First-principles data

Crystal	Case	Method	Remark	Isotropic component of the phosphorus-31 hyperfine tensor [MHz]	Anisotropic part of the ³¹P hyperfine tensor, (A∥ − a_iso)/2 [MHz]
4H-SiC	complex formed by a substitutional P impurity at the C site and the H interstitial (P_C–H_i), 4H polytype, charge +1, spin 1/2, on the hexagonal site of C, about Cs symmetry, nucleus: P with 1 H at 1.72 Å and 4 Si at 2.15 to 2.18 Å, part of the defect, 1.72 Å from the atom with the most spin	DD-PBE0 on HSE06 geometries	this charge is never the stable one; the isotropic part lacks core polarization	132	19.7